## Ag3TeSe3Br [R3m]
DFT (LDA) results
remark: doubtful: it includes the strain energy of another functional's geometry
E_f: -0.07 eV per atom

## hexagonal strontium aluminum phosphide SrAl2P2 [#194]
PET-OMAD-S+D3(BJ) (machine-learned potential) results
bulk modulus B0: 70 GPa

## HfTe [P4/nmm], +2.4% biaxial strain in the (001) plane
r²SCAN+D3(BJ) results
volume per atom: 25.1 Å3/atom

## tetragonal AuAlGeSe4 [#82]
DFT-PBEsol results
remark: doubtful
static εr: 13.9

## tetragonal NiCo4 intermetallic [#139]
DFT-PBEsol results
volume per atom: 10.4 Å3/atom

## hexagonal ZrPo [#194]
DFT (r2SCAN) results
remark: doubtful
mean magnitude of the group velocity on the Fermi surface: 3.609 10⁵ m/s

## tetragonal YMn2Co2 intermetallic [#139]
PBEsol+DMFT results
highest long-lived on-site d-electron moment in the paramagnetic (PM) phase: 3.259 μB
largest instantaneous d-electron local moment: 3.488 μB

## tetragonal Sc5Ag4Tl intermetallic [#123]
PET-OMat-S (machine-learned potential) results
bulk modulus B0: 74 GPa

## C4N5S3 [P-1]
MN12-SX results
calculated Eg: 0.00 eV

## trigonal HfVSe3Te [#156], on the lattice of HfTaSe3Te
vdW-DF2 results
N(E) within ~0.2 eV of EF: 0.483 states/eV per atom
electron spin polarization in an energy window around EF: 83.34 %
largest local magnetic moment (spin contribution): 1.372 μB

## rhombohedral mercury zinc telluride Hg3Zn4Te7 [#160], -4.5% biaxial strain in the (0001) plane, other dimensions held
vdW-DF-cx results
remark: doubtful: the gap is so narrow that the bands may be crossed or inverted
calculated Eg^dir: 0.112 eV

## Cr8Ta [I4/mmm]
DFT (r2SCAN) results
volume per atom: 12.0 Å3/atom

## Cd5HgS5Te [P3m1], at 8 GPa
MS0 results
remark: doubtful: the gap is so narrow that the bands may be crossed or inverted
calculated Eg: 0.02 eV

## monoclinic Zr6SiGe5 [#5]
GAM results
volume per atom: 18.1 Å3/atom

## monoclinic chromium tin oxide Cr3SnO8 [#3]
DFT (r2SCAN) results
ρ_calc: 5.548 g/cc
average nearest-neighbor distance ⟨dNN⟩: 1.902 Å
lattice parameter a: 4.403 Å
lattice parameter b: 5.489 Å
c: 4.988 Å
lattice parameter β (conventional cell): 91.13 deg

## tetragonal barium magnesium silver phosphide BaMgAg5P2 [#123]
MACE-MPA-0 (machine-learned potential) results
lowest zone-centre optic mode frequency (negative when imaginary): 60.22 cm^-1

## PtCuO4 [I41md]
hybrid DFT (HSE06) results
calculated Eg: 0.00 eV

## orthorhombic Sr2Co2In intermetallic [#71], no spin
hybrid DFT (HSE06) results
N(E) within ~0.4 eV of EF: 0.564 states/eV per atom
energy difference ΔE relative to the calculation started from ferromagnetic (FM) order: 1311 meV per Co atom

## ZnPo [P63mc]
DFT (r2SCAN) results
lattice parameter a: 4.463 Å
c: 7.347 Å
ρ_calc: 7.191 g/cc
average nearest-neighbor distance ⟨dNN⟩: 2.738 Å
smallest first-neighbour distance of zinc: 2.738 Å
maximum first-shell Zn–neighbour separation r_max: 2.746 Å
measured: ZnPo (sphalerite, F-43m): density 7.2 g/cm³

## tetragonal OsPt4Ni3 intermetallic [#139]
AM05 results
remark: doubtful: it includes the strain energy of another functional's geometry
E_f: 0.02 eV per atom

## orthorhombic Zr2Mo2CN3 [#44], +0.5% uniaxial strain along [010]
SevenNet-l3i5 (machine-learned potential) results
volume per atom: 11.8 Å3/atom

## tetragonal HfGeSe4 [#88]
SevenNet-l3i5 (machine-learned potential) results
lowest zone-centre optic mode frequency (negative when imaginary): 41.25 cm^-1

## orthorhombic Bi2SbS4 [#74]
MS-PBEl results
remark: doubtful: it includes the strain energy of another functional's geometry
E_f: -0.12 eV per atom

## monoclinic Mn3Pt7 intermetallic [#12], -2% uniaxial strain along [010]
DFT-PBEsol results
net spin moment: 1.21 μB/atom

## orthorhombic Ag9Au intermetallic [#47]
PET-MAD-S 1.6 (machine-learned potential) results
volume per atom: 17.5 Å3/atom

## monoclinic C5H4N2O2 [#11], -2% uniaxial strain along [010]
DFT (LDA) results
calculated Eg: 2.66 eV

## trigonal Sc2H2FBr3 [#156], +6.75% shear strain between [11-20] and [0001]
rev-vdW-DF2 results
calculated Eg: 2.80 eV

## monoclinic SnSSe [#6]
rev-vdW-DF2 results
volume per atom: 24.8 Å3/atom

## tetragonal Bi2OS2 [#129], -0.75% biaxial strain in the (001) plane
r²SCAN+D3(BJ) results
direction-averaged hole mass mh (harmonic mean): 0.205 m₀
strain energy per atom: 1.661 meV/atom
mean in-plane stress σ∥ (positive = tensile): -1.516 GPa

## Pb2TiSnO6 [Fm-3m]
DFT (r2SCAN) results
average electron effective mass: 0.30 m₀

## LiPbBr3 [Pm-3m]
DFT-PBEsol results
ρ_calc: 3.815 g/cc
average nearest-neighbor distance ⟨dNN⟩: 3.153 Å
lattice parameter a: 5.824 Å
average distance from the Li site to its 12 nearest neighbors: 4.118 Å

## trigonal calcium hafnium manganese oxide Ca3HfMn2O9 [#164]
DFT-PBEsol results
remark: doubtful
direction-averaged hole mass mh (harmonic mean): 3.084 m₀